{"compound": "Ru", "space_group": "P63/mmc", "system": "ordered Si-for-Ru substitution (1 per 16 Ru sites), cell formula Ru15Si, SG P-6m2, charge 0, tensile axis [0001], other σij = 0", "method": "r2SCAN", "remark": "run without spin, though a magnetic state lies lower at the highest stress", "transverse strain ε⊥ orthogonal to [2-1-10] and the load under an applied tensile strain of 11.2% [%]": -2.2, "transverse strain ε⊥ orthogonal to [2-1-10] and the load under an applied tensile strain of 12.5% [%]": -2.4, "transverse strain ε⊥ orthogonal to [2-1-10] and the load under an applied tensile strain of 15% [%]": -2.9}